(102)-oriented hexagonal Mg13Ag3 surface (P-6m2, #187); DFT-r2SCAN; surface formation energy: 0.8 J/m2